Calculated properties

Crystal & Symmetry & System & Method & Result & measured \\
\hline
LiLuHfTaO$_5$N & P2$_1$ & - & r2SCAN & density 8.52 g/cm³; cohesive energy 6.97 eV/atom & - \\
La2Te3 & I-42d & no spin & r2SCAN+rVV10 & density 6.50 g/cm³; cohesive energy 5.07 eV/atom & La2Te3 (I-43d): cohesive energy = 4.76 eV per atom (heats of formation); La2Te3 (Th3P4-defect structure, I-43d): density = 6.6 g/cm³ \\
Na$_2$HfS$_3$ & C2/m & - & r2SCANh & formation energy -1.75 eV/atom & - \\
SrLaFe$_3$O$_7$ & P2$_1$ & - & r2SCAN+U & formation energy -2.40 eV/atom & - \\
Ce$_3$EuErN$_5$ & R3m & - & r2SCAN & formation energy -1.69 eV/atom & - \\
Fe$_7$Si$_3$O$_{10}$(OH)$_8$ & P1 & - & r2SCAN+U+rVV10 & bulk modulus 77 GPa & - \\
Sc2RhIr11Sn2B2 & P4/mmm & - & r2SCAN & volume 14.4 Å³/atom & - \\
MgV$_4$O$_{10}$ & P$\bar{1}$ & - & r2SCAN+U & formation energy -2.50 eV/atom & - \\